DFT-PBE predicts that neutral antisite Ni on the Co sublattice (Ni$_{Co}$) in HfCoNiSi$_2$ (hafnium cobalt nickel silicide) in I$\bar{4}$m2, #119 (25-atom cell, from the pure elements) has a formation energy of -0.08 eV.